Within SevenNet-l3i5 (machine-learned potential), Sc2O2Se (P-3m1) (-1% uniaxial strain along [0001]) is found to have a ΔE vs. the undeformed cell of 0.652 meV atom⁻¹ and a σ (uniaxial, tension positive) of -1.406 GPa.
Within MACE-MPA-0 (machine-learned potential), RuPd₅ (P6̄2m) (uniaxial strain ∥ [112̄0]: -1.5%) is found to have a ΔE vs. the undeformed cell of 1.579 meV atom⁻¹ and a σ (uniaxial, tension positive) of -2.232 GPa.
Within GGA-PBEsol, RbAsCl₃F (P1) ((001) plane strained biaxially by -4.5%) is found to have a ΔE vs. the undeformed cell of 5.756 meV atom⁻¹ and a mean in-plane stress σ∥ (positive = tensile) of -0.742 GPa.
In4Al2P3Sb3 (P3m1) (-1.6% uniaxial strain along [11-20]) was studied in r²SCAN, where its ΔE vs. the undeformed cell equals 1.615 meV atom⁻¹ and its σ (uniaxial, tension positive) equals -1.249 GPa.
white tin (Sn) (uniaxial strain ∥ [100]: +1%) was studied in GFN1-xTB (tight binding) (remark: doubtful), where its ΔE vs. the undeformed cell equals -122.7 meV atom⁻¹ and its σ (uniaxial, tension positive) equals -11.55 GPa.
Within GGA-PBEsol, ScIn₂AlN₄ (R3̄m) ((0001) plane strained biaxially by +3.6%) is found to have a ΔE vs. the undeformed cell of 37.88 meV atom⁻¹ and a mean in-plane stress σ∥ (positive = tensile) of 14.52 GPa.
MgCN₂ (R3̄m) ((0001) plane strained biaxially by -2%) was studied in r²SCAN, where its ΔE vs. the undeformed cell equals 5.252 meV atom⁻¹ and its mean in-plane stress σ∥ (positive = tensile) equals -4.024 GPa.
Cd₂Zn₂S₃Se (Cmm2) (uniaxial strain ∥ [010]: +2.4%) was studied in DFT-LDA, where its ΔE vs. the undeformed cell equals 2.706 meV atom⁻¹ and its σ (uniaxial, tension positive) equals 1.618 GPa.
Within CHGNet 0.3.0 (machine-learned potential), NaLa₂TaO₆ (P2₁/c) (applied [010]–[100] shear of +0.75%) is found to have a ΔE vs. the undeformed cell of 0.096 meV atom⁻¹ and a tangential stress of 0.282 GPa.
Within r²SCAN, ZnSe (P3m1) ((0001) plane strained biaxially by +3%) is found to have a ΔE vs. the undeformed cell of 16.22 meV atom⁻¹ and a mean in-plane stress σ∥ (positive = tensile) of 3.642 GPa.
Within SevenNet-l3i5 (machine-learned potential), MgIn2HfO6 (R3) (-4.5% uniaxial strain along [11-20]) is found to have a ΔE vs. the undeformed cell of 13.61 meV atom⁻¹ and a σ (uniaxial, tension positive) of -7.362 GPa.
Within r²SCAN, InN (F-43m) (-2.4% biaxial strain in the (001) plane) is found to have a ΔE vs. the undeformed cell of 8.524 meV atom⁻¹ and a mean in-plane stress σ∥ (positive = tensile) of -3.620 GPa.
Within r²SCAN, NaAg2InCl6 (R3) (-4.5% biaxial strain in the (0001) plane) is found to have a ΔE vs. the undeformed cell of 14.60 meV atom⁻¹ and a mean in-plane stress σ∥ (positive = tensile) of -2.082 GPa.
Cd₂Si₂PSbAs₂ (C2) (under uniaxial strain of +2% in the [010] direction, other dimensions fixed) was studied in r²SCAN, where its ΔE vs. the undeformed cell equals 3.069 meV atom⁻¹ and its σ (uniaxial, tension positive) equals 1.967 GPa.
Within SOGGA, CdAlGaSe₃Te (P1) ((100) plane strained biaxially by +3%) is found to have a ΔE vs. the undeformed cell of 9.138 meV atom⁻¹ and a mean in-plane stress σ∥ (positive = tensile) of 1.847 GPa.
Within r²SCAN, pyrite-type SnO2 (Pa-3) (+1% uniaxial strain along [111]) is found to have a ΔE vs. the undeformed cell of 1.065 meV atom⁻¹ and a σ (uniaxial, tension positive) of 3.087 GPa.